DFT results

r2SCAN+rVV10 gives AuBi2 (space group Fm-3m) an intensity reflection coefficient at 450 nm of 70 %, an intensity reflection coefficient at 550 nm of 73 %, an intensity reflection coefficient at 633 nm of 67 % and an intensity reflection coefficient at 650 nm of 65 %.
r2SCAN+rVV10 gives Sb$_{2}$OSe$_{2}$ (space group C2/m) an elastic constant C$_{44}$ of 39.5 GPa, an elastic constant C$_{55}$ of 9.1 GPa, an elastic constant C$_{66}$ of 13.5 GPa, an elastic constant C$_{15}$ of 0.4 GPa, an elastic constant C$_{25}$ of -7.9 GPa and an elastic constant C$_{35}$ of -7.4 GPa.